crystal, space group, method, calculated density [g cm⁻³], energy above the convex hull of competing phases [meV per atom]
PrBiO3, "R3c, rhombohedral", r²SCAN, 7.77, 90